Simulation summary

HSE06 run on 4H-SiC, complex of an oxygen dopant on a carbon site and an oxygen dopant on a carbon site (remark: O_C–O_C(+4) may not be converged) finished: binding energy of the complex (p-type limit, E_F = E_v, > 0 is attractive) = -1.59 eV
HSE06 run on In2V0.625Ti0.375O5 (Pna21), configurationally random alloy finished: calculated band gap = 2.1 eV
HSE06 run on BaSn0.2Zr0.8(PO4)2 (C2/m), random alloy finished: calculated band gap = 6.2 eV
r2SCAN run on (10-10)-oriented hexagonal ErLiGe surface (P-62m), ErLiGe-terminated, with Li beneath and, on the other side, Li-terminated, with Ge beneath finished: γ_avg = 1.39 J m⁻², average isotropic surface stress (positive = tensile) = -0.4 N/m
r2SCAN run on (0 1 1)-oriented orthorhombic GaCuTeS surface (I212121), S-terminated, with Ga beneath, from the bulk band edges finished: valence band maximum below the vacuum level = 5.2 eV
r²SCAN with HSE06 band edges run on beta-Si3N4 (P63/m), titanium dopant on a silicon site finished: ZPL energy for hole capture by the -1 charge state = 3.90 eV, reorganization energy for hole capture by the q = -1 defect = 0.76 eV, mean phonon energy ħω for hole capture at q = -1 = 103 meV, lower-bound Huang-Rhys factor for capture of a hole by the defect with charge -1 = 7.4, classical barrier ΔE_b for non-radiative hole capture in the -1 charge state = 3.27 eV, emission peak energy for radiative hole capture in charge state -1 = 3.14 eV
r²SCAN with HSE06 band edges run on MgGeN2 (Cm), Mg vacancy, site 2a at 0.25 0 0.75, in equilibrium with the phases into which the crystal would decompose (remark: further charges may be stable) finished: formation energy for E_F in the middle of the band gap = 4.95 eV
r2SCAN run on (1 3 0)-oriented orthorhombic CoFe5 surface (Cmmm), terminated by a half-occupied layer of Fe2Co, with 3 Fe beneath finished: E_surf = 2.7 J m⁻²
r²SCAN+U run on Mo0.5Ge0.5O2 (P42/mnm), configurationally random alloy finished: formation energy = -1.9 eV atom⁻¹
r²SCAN with HSE06 band edges run on monoclinic Ir2GaBiS6 (P21/m), antisite bismuth on the iridium sublattice, site 2e at 0.46 0.25 0.35 (remark: further charges may be stable) finished: photoluminescence linewidth at 300 K for recombination of a conduction-band electron with the defect in charge state +1 = 0.22 eV
HSE06 run on cubic CaF2, complex of an oxygen dopant on a fluorine site and a calcium-site vacancy (remark: O_F–v_Ca(+1) can rearrange into a lower defect; the host may rearrange around O_F–v_Ca(+1); the host may rearrange around O_F–v_Ca(-1); O_F–v_Ca can rearrange into a lower defect) finished: ε(+1/-1) − E_v = 2.35 eV, E_c − ε(+1/-1) = 7.10 eV
r²SCAN with HSE06 band edges run on monoclinic YOF (P21/c), zirconium dopant on an yttrium site finished: FWHM at 300 K of the luminescence from hole capture by a centre of charge 0 = 0.70 eV
r²SCAN+rVV10 run on In2Te5(I) (Cc), single In ↔ Te site swap, charge: 0 finished: ΔE for site exchange of a nearby atom pair = 1.53 eV
HSE06 run on AlSbAs (74.5% As) (F-43m), configurationally random alloy finished: calculated SOC-corrected band gap = 1.75 eV, calculated direct gap E_g^dir = 2.31 eV, calculated bandgap bowing coefficient b = 0.93 eV
r2SCAN run on (10-11)-oriented hexagonal Al9Fe3Si surface (P63/mmc), Fe2Si-terminated, with 2 Al beneath and, on the other side, terminated by 2 Al, with Al beneath finished: γ_avg = 1.50 J m⁻², average isotropic surface stress (positive = tensile) = 1.7 N/m
r²SCAN with HSE06 band edges run on orthorhombic ordered In0.5Al0.5N (Pmc21), aluminum-site vacancy, in equilibrium with the phases into which the crystal would decompose finished: E_f(q = +3, E_F = E_VBM) = 2.81 eV, E_f(q = +2, E_F = E_VBM) = 3.73 eV, E_f(q = +1, E_F = E_VBM) = 4.45 eV, E_f(q = -1, E_F = E_VBM) = 7.85 eV, E_f(q = -2, E_F = E_VBM) = 9.74 eV, E_f(q = -3, E_F = E_VBM) = 12.00 eV